When CdSiP2 (I-42d) (temperature: 300, mass of: Cd, mass: 48.0) is calculated with Boltzmann equation in r2SCAN+rVV10, with Cd's mass set to 48, the mean lattice thermal conductivity at 300 K by the Boltzmann equation in r2SCAN, with one element's mass changed is 19.18 W/(m K), the lattice thermal conductivity in its best direction at 300 K by the Boltzmann equation in r2SCAN, with one element's mass changed is 19.31 W/(m K), the lattice thermal conductivity in its worst direction at 300 K by the Boltzmann equation in r2SCAN, with one element's mass changed is 18.94 W/(m K), the ratio of the best direction's lattice thermal conductivity to the worst's at 300 K by the Boltzmann equation in r2SCAN, with one element's mass changed is 1.02, the mean lattice thermal conductivity with one isotope of each element at 300 K by the Boltzmann equation in r2SCAN, with one element's mass changed is 19.46 W/(m K) and the mean width of the phonons, as a share of their frequency, at 300 K by the Boltzmann equation in r2SCAN, with one element's mass changed is 0.77 %.
When Bi4 Sn1 Te7 (No. 164) (temperature: 300, mass of: Sn, mass: 72.6) is calculated with Boltzmann equation in r2SCAN+rVV10, with Sn's mass set to 72.6, the mean lattice thermal conductivity at 300 K by the Boltzmann equation in r2SCAN, with one element's mass changed is 1.32 W/(m K), the lattice thermal conductivity in its best direction at 300 K by the Boltzmann equation in r2SCAN, with one element's mass changed is 1.70 W/(m K), the lattice thermal conductivity in its worst direction at 300 K by the Boltzmann equation in r2SCAN, with one element's mass changed is 0.56 W/(m K), the ratio of the best direction's lattice thermal conductivity to the worst's at 300 K by the Boltzmann equation in r2SCAN, with one element's mass changed is 3.03, the mean lattice thermal conductivity with one isotope of each element at 300 K by the Boltzmann equation in r2SCAN, with one element's mass changed is 1.32 W/(m K) and the mean width of the phonons, as a share of their frequency, at 300 K by the Boltzmann equation in r2SCAN, with one element's mass changed is 2.51 %.
We ran Boltzmann equation in r2SCAN, with S's mass set to 79 on stannite-type CuZn2GaS4 (temperature: 300, grain: 20, mass of: S, mass: 79.0) and found that its mean lattice thermal conductivity at 300 K by the Boltzmann equation in r2SCAN, with one element's mass changed is 11.48 W/(m K), its lattice thermal conductivity in its best direction at 300 K by the Boltzmann equation in r2SCAN, with one element's mass changed is 12.04 W/(m K), its lattice thermal conductivity in its worst direction at 300 K by the Boltzmann equation in r2SCAN, with one element's mass changed is 11.20 W/(m K), its ratio of the best direction's lattice thermal conductivity to the worst's at 300 K by the Boltzmann equation in r2SCAN, with one element's mass changed is 1.07, its mean lattice thermal conductivity with one isotope of each element at 300 K by the Boltzmann equation in r2SCAN, with one element's mass changed is 11.61 W/(m K) and its mean width of the phonons, as a share of their frequency, at 300 K by the Boltzmann equation in r2SCAN, with one element's mass changed is 1.26 %.
We ran Boltzmann equation in r2SCAN, with Hf's mass set to 118.7 on CaHf(BO3)2 (R-3) (temperature: 300, mass of: Hf, mass: 118.7) and found that its mean lattice thermal conductivity at 300 K by the Boltzmann equation in r2SCAN, with one element's mass changed is 7.32 W/(m K), its lattice thermal conductivity in its best direction at 300 K by the Boltzmann equation in r2SCAN, with one element's mass changed is 8.44 W/(m K), its lattice thermal conductivity in its worst direction at 300 K by the Boltzmann equation in r2SCAN, with one element's mass changed is 5.07 W/(m K), its ratio of the best direction's lattice thermal conductivity to the worst's at 300 K by the Boltzmann equation in r2SCAN, with one element's mass changed is 1.66, its mean lattice thermal conductivity with one isotope of each element at 300 K by the Boltzmann equation in r2SCAN, with one element's mass changed is 7.44 W/(m K) and its mean width of the phonons, as a share of their frequency, at 300 K by the Boltzmann equation in r2SCAN, with one element's mass changed is 1.54 %.
When MgZn2Te3 (Cc) (temperature: 300, mass of: Mg, mass: 65.4) is calculated with Boltzmann equation in r2SCAN, with Mg's mass set to 65.4, the mean lattice thermal conductivity at 300 K by the Boltzmann equation in r2SCAN, with one element's mass changed is 10.72 W/(m K), the lattice thermal conductivity in its best direction at 300 K by the Boltzmann equation in r2SCAN, with one element's mass changed is 11.41 W/(m K), the lattice thermal conductivity in its worst direction at 300 K by the Boltzmann equation in r2SCAN, with one element's mass changed is 10.37 W/(m K), the ratio of the best direction's lattice thermal conductivity to the worst's at 300 K by the Boltzmann equation in r2SCAN, with one element's mass changed is 1.10, the mean lattice thermal conductivity with one isotope of each element at 300 K by the Boltzmann equation in r2SCAN, with one element's mass changed is 10.98 W/(m K) and the mean width of the phonons, as a share of their frequency, at 300 K by the Boltzmann equation in r2SCAN, with one element's mass changed is 1.00 %.
We ran Boltzmann equation in r2SCAN+rVV10, with Hg's mass set to 24.3 on Hg2 S3 Zn1 (No. 36) (temperature: 300, mass of: Hg, mass: 24.3) and found that its mean lattice thermal conductivity at 300 K by the Boltzmann equation in r2SCAN, with one element's mass changed is 1.92 W/(m K), its lattice thermal conductivity in its best direction at 300 K by the Boltzmann equation in r2SCAN, with one element's mass changed is 2.06 W/(m K), its lattice thermal conductivity in its worst direction at 300 K by the Boltzmann equation in r2SCAN, with one element's mass changed is 1.82 W/(m K), its ratio of the best direction's lattice thermal conductivity to the worst's at 300 K by the Boltzmann equation in r2SCAN, with one element's mass changed is 1.13, its mean lattice thermal conductivity with one isotope of each element at 300 K by the Boltzmann equation in r2SCAN, with one element's mass changed is 1.92 W/(m K) and its mean width of the phonons, as a share of their frequency, at 300 K by the Boltzmann equation in r2SCAN, with one element's mass changed is 7.87 %.
When Ba1 Cu2 Ge1 S4 (No. 152) (temperature: 300, mass of: S, mass: 79.0) is calculated with Boltzmann equation in r2SCAN+rVV10, with S's mass set to 79, the mean lattice thermal conductivity at 300 K by the Boltzmann equation in r2SCAN, with one element's mass changed is 1.80 W/(m K), the lattice thermal conductivity in its best direction at 300 K by the Boltzmann equation in r2SCAN, with one element's mass changed is 1.81 W/(m K), the lattice thermal conductivity in its worst direction at 300 K by the Boltzmann equation in r2SCAN, with one element's mass changed is 1.77 W/(m K), the ratio of the best direction's lattice thermal conductivity to the worst's at 300 K by the Boltzmann equation in r2SCAN, with one element's mass changed is 1.02, the mean lattice thermal conductivity with one isotope of each element at 300 K by the Boltzmann equation in r2SCAN, with one element's mass changed is 1.80 W/(m K) and the mean width of the phonons, as a share of their frequency, at 300 K by the Boltzmann equation in r2SCAN, with one element's mass changed is 3.20 %.
We ran Boltzmann equation in r2SCAN, with S's mass set to 8 on Ba2 S3 (No. 109) (temperature: 300, grain: 20, mass of: S, mass: 8.0) and found that its mean lattice thermal conductivity at 300 K by the Boltzmann equation in r2SCAN, with one element's mass changed is 1.04 W/(m K), its lattice thermal conductivity in its best direction at 300 K by the Boltzmann equation in r2SCAN, with one element's mass changed is 1.22 W/(m K), its lattice thermal conductivity in its worst direction at 300 K by the Boltzmann equation in r2SCAN, with one element's mass changed is 0.68 W/(m K), its ratio of the best direction's lattice thermal conductivity to the worst's at 300 K by the Boltzmann equation in r2SCAN, with one element's mass changed is 1.78, its mean lattice thermal conductivity with one isotope of each element at 300 K by the Boltzmann equation in r2SCAN, with one element's mass changed is 1.04 W/(m K) and its mean width of the phonons, as a share of their frequency, at 300 K by the Boltzmann equation in r2SCAN, with one element's mass changed is 7.11 %.